DFT results

mBEEF run on pyrite-type GeN2 [Pa-3], Si substituting for N, 1 in 16 (remark: doubtful: it includes the strain energy of another functional's geometry) finished: substitutional energy = 3.83 eV
MGGAC run on monoclinic YPTe [P21/m] finished: electronic density of states near the Fermi level (within about 0.4 eV) = 0.241 states/eV per atom
r²SCAN run on trigonal PdNi5(10-10) slab [P-3m1], d_slab = 6.6 Å finished: surface energy σ = 2.12 J m⁻²
r²SCAN run on NbVMo2 [Fm-3m] finished: electronic density of states near the Fermi level (within about 0.4 eV) = 0.726 states/eV per atom
r²SCAN run on tetragonal Ga2S2Te [I41md], I-on-Te substitution, 1 out of 6 finished: substitutional energy = 1.22 eV
GGA-PBEsol run on rhombohedral ordered Pb2BiI0.75Br0.25 [R-3m] finished: enthalpy of formation = -0.28 eV/atom
GGA-PBEsol run on rhombohedral ordered In0.2Ga0.8P0.4Sb0.6 [R3m], neutral Sb vacancy (site 1 of 3), 30 atoms/cell finished: average outward movement of the atoms coordinating the defect site = -0.555 Å, maximum atomic displacement in the host lattice = 1.202 Å
MACE-MPA-0 (machine-learned potential) run on cubic Be3HgS4 [P-43m] finished: bulk modulus K = 73 GPa
LDA run on rhombohedral bismuth sodium titanate [R3], neutral Bi antisite on the Na site, 40 atoms/cell finished: computed width of the largest electronic gap close to EF = 2.454 eV, computed occupied-unoccupied gap = 0.000 eV [experiment: undoped Na0.5Bi0.5TiO3 (alloy, R3c): optical gap 3.03 eV (ceramic, direct-gap Tauc plot, UV-visible Tauc plot)]
MS0 run on Y3MnAl3Ge2 [P-62m], (10-10) surface, 17.9 Å film (remark: not the ground state) finished: electronic density of states near the Fermi level (within about 0.2 eV) = 0.396 states/eV per atom, DOS spin polarization near EF = -36.96 %, maximum local spin moment = 3.042 μ_B
r²SCAN run on tetragonal Mg2Pd9Au [P4/mmm], neutral Au antisite on the Mg site, 24-atom supercell, referenced to the pure elements finished: formation energy = 1.52 eV
r²SCAN run on NbW4Mo2 [Fmm2] finished: electronic density of states near the Fermi level (within about 0.2 eV) = 0.407 states/eV per atom
HSE run on hexagonal indium(10-11) slab [P63/m], d_slab = 8.2 Å (remark: doubtful: it includes the strain energy of another functional's geometry) finished: surface energy σ = 0.30 J m⁻² [experiment: In (phase not stated): mean surface energy 0.674 J/m² (high temperature, printed temperature unit doubtful)]
TM run on trigonal IrAg2CuAl4 [P3m1], neutral interstitial O atom, 32 atoms/cell finished: electronic density of states near the Fermi level (within about 0.4 eV) = 0.277 states/eV per atom
GGA-PBEsol run on tetragonal Ti2Al5 [I4/mmm] finished: electronic density of states near the Fermi level (within about 0.4 eV) = 0.684 states/eV per atom
LDA run on B4P3As [P3m1], (11-20) surface, 8.1 Å film (remark: doubtful: it includes the strain energy of another functional's geometry) finished: surface energy σ = 1.81 J m⁻²